Crystal, Symmetry, System, Functional, Average Poisson strain [%]
trigonal HgCdSeTe, "P3m1, No. 156", +2.4% uniaxial strain along [1-100], r²SCAN, -0.859